At the PBEsol level, CsAg2F3 [Immm] (remark: without LO-TO splitting) shows an ω_max(Γ) of 304 cm-1.

At the PBEsol level, LaCaCu2Ga2 [P-3m1] shows a bulk modulus K of 60 GPa.

At the PBEsol level, tetragonal ordered MgS₀.₈Te₀.₂ [I4̄m2, No. 119] (+1.5% (001) biaxial strain) shows a strain energy of 1.235 meV/atom and an avg. in-plane stress (+ = tension) of 0.525 GPa.

According to HSE06, 27R-SiC (uniaxial [0001] strain of +1%) has a computed E_g (direct) of 4.232 eV. Experimentally, unstrained SiC (3C, F-43m) has a smallest direct gap of 6.0 eV (298 K).

At the PBEsol level, orthorhombic Cu₂ZnSnS₂Te₂ [Fmm2, No. 42] shows a formation energy of -0.28 eV/atom.

According to HSE03, YRu [P63/mmc] has a volume per atom of 22.8 Å3/atom.

At the HSE06 level, cubic HfRu₂Ge [Fm3̄m, No. 225] shows a volume per atom of 14.9 Å3/atom.

At the SevenNet-l3i5 (machine-learned potential) level, monoclinic Li₂SnGeSeS₃ [Cm, No. 8] shows an elastic-constant Debye temperature T_D of 219.5 K.

At the PET-OMat-S (machine-learned potential) level, trigonal SnGeSi₄ [P3m1, No. 156] (at 2 gigapascals) shows an average lattice thermal conductivity at 300 K of 36.61 W/m-K, a κ_lat ⊥ c at 300 K of 42.99 W/m-K, a c-axis phonon thermal conductivity κ_ph at T = 300 K of 23.85 W/m-K and an average lattice thermal conductivity of the isotopically pure crystal at 300 K of 41.56 W/m-K.

At the SCAN+rVV10 level, Pd4Se [P-421c] (-3% biaxial strain in the (001) plane, other dimensions held) shows an average DOS within approximately ±0.2 eV of the Fermi level of 0.396 states/eV per atom, a strain energy of 34.23 meV/atom and an avg. in-plane stress (+ = tension) of -12.98 GPa.

At the LDA level, Au4Se4Br3Cl [P1] (remark: doubtful: it includes the strain energy of another functional's geometry) shows a ΔE_mix vs. P1̄ AuSeCl and P1̄ AuSeBr of 0.934 meV/atom.

At the r²SCAN level, trigonal Pb₄Cd₂Se₅Te [P3̄m1, No. 164] (+1.5% (0001) biaxial strain) shows a computed E_g (direct) of 0.738 eV.

At the r²SCAN level, V2Tl [I4/mmm] (on the lattice of Nb2Tl) shows a nearest-neighbor distance averaged over all atoms of 2.766 Å and a ⟨d_NN⟩ (V site, 9-fold coordination) of 2.903 Å.

At the LDA level, BeCdGe2As4 [I-4] shows a computed E_g (direct) of 0.405 eV.

At the r²SCAN level, rhombohedral Hf₅Ga₂C₃ [R3̄m, No. 166] (at 4 gigapascals) shows a volume per atom of 15.1 Å3/atom.

According to HSE06, hexagonal YZr₃ [P6̄m2, No. 187] has a bulk modulus K of 77 GPa.

According to PBEsol, hexagonal Sr₂Ag₈ZnHg [P6̄m2, No. 187] has a formation energy of -0.20 eV/atom.

At the PBEsol level, hexagonal Zr₃Ti₃Zn₂Si [P6̄2m, No. 189] shows a volume per atom of 17.6 Å3/atom.

At the r²SCAN level, Li5Cd4 [P-3m1] (on the lattice of Li5In4) shows an electron-phonon resistivity at 300 K of 13.9 μΩ-cm.

At the PBEsol level, orthorhombic CoNiAg [Imm2, No. 44] (using the CoNiCu cell parameters) shows a total magnetic moment per atom of 0.71 μ_B/atom.

At the HLE16 level, monoclinic KMgCuSe₂ [P2/c, No. 13] shows a harmonic average of the effective mass of holes over crystal directions of 1.624 m_e.

According to vdW-DF2, tetragonal LaCuSi [I4̄m2, No. 119] has a formation energy of -0.52 eV/atom.

According to r2SCAN+rVV10, triclinic MnSnF₆ [P1̄, No. 2] (using the CuSnF₆ cell parameters) has a max. atomic spin moment m_s of 4.380 μ_B.

According to LDA, triclinic SiGe₃S₄Se₄ [P1, No. 1] has a formation energy of -0.35 eV/atom.

According to r²SCAN, Ba2GaSbO6 [Fm-3m] (remark: doubtful) has a harmonic average of the effective mass of holes over crystal directions of 1.038 m_e.

According to DD-r2SCANH, tetragonal BeMg₄Se₅ [I4̄, No. 82] (using the BeCd₄Se₅ cell parameters) has a computed band-gap energy of 4.28 eV.

At the rev-vdW-DF2 level, orthorhombic RuRh₂Al₄ [Cmmm, No. 65] shows a volume per atom of 14.8 Å3/atom.

According to r2SCANh, monoclinic LuAlO₃ [P2₁/m, No. 11] has a computed E_g (direct) of 5.689 eV.

At the PBEsol level, Mg2CuGaSe4 [I-42m] (+2.4% uniaxial strain along [110]) (remark: without LO-TO splitting) shows an ω_max(Γ) of 295 cm-1.

At the PBEsol level, triclinic ordered ScTe₀.₅Se₁.₅ [P1, No. 1] (-1.5% (010) biaxial strain) shows a wavenumber of the lowest-lying optical phonon at the Brillouin zone centre (negative if imaginary) of 45.88 cm-1.

According to HSE06, tetragonal W₂RuPt [I4/mmm, No. 139] has a formation energy of -0.20 eV/atom.

At the PBEsol level, Zn3CdS2Se2 [Cm] (remark: doubtful) shows a ⟨ε_∞⟩ of 6.708 and an orientationally averaged refractive index in the long-wavelength limit of 2.590.